Task: estimate the ωB97M-V//r2SCAN+rVV10 result for the reaction Ru(dmbd)(CO)3 → Ru(dmbd)(CO)2* + CO (Ru(dmbd)(CO)3 = tricarbonyl(2,3-dimethylbutadiene)ruthenium) on clean a-HfO₂ surface (1.19 nm² surface unit cell) (remark: not checked against measurements; one patch of a glass that a learned potential made).
Answer: energy of the adsorbed products relative to the separated reactants -0.42 eV, ΔE_rxn (separated reactants → separated products) -0.48 eV and product desorption energy -0.06 eV

Task: estimate the rev-vdW-DF2//r2SCAN+rVV10 result for the reaction RuCp2 → Ru(C5H5)* + C5H5* (opening one of the surface's Si-O bonds; RuCp2 = bis(cyclopentadienyl)ruthenium) on dried a-SiO₂ with strained, exposed Si sites and 1.4 free OH/nm² (1.45 nm² surface unit cell) (remark: not checked against measurements; one patch of a glass that a learned potential made; the slab has a lower form).
Answer: energy of the adsorbed products relative to the separated reactants 0.21 eV

Q: What does RPBE//r2SCAN+rVV10 give for the reaction Mo(PhEt)2 → MoC8H10* + C8H10* (Mo(PhEt)2 = bis(ethylbenzene)molybdenum) on clean copper (111) surface (1.48 nm² surface unit cell) (remark: not checked against measurements; a structure isn't fully relaxed)?
A: The energy change from isolated reactants to adsorbed products, surface annealed is 1.04 eV.

Q: What does rev-vdW-DF2//r2SCAN+rVV10 give for the reaction [C2H5S2]* + MoCl5 → Cl* + [C2H5S2]MoCl4 at a full inhibitor layer of 1,2-ethanedithiol (bound by ethanedithiol + OH* → C2H5S2* + H2O; 2.7 per nm²) on amorphous Al₂O₃ film surface with an areal OH density of 7.2/nm² (1.11 nm² surface unit cell) (remark: not checked against measurements; one patch of a glass that a learned potential made; the slab has a lower form)?
A: The energy of the adsorbed products relative to the separated reactants is -1.57 eV.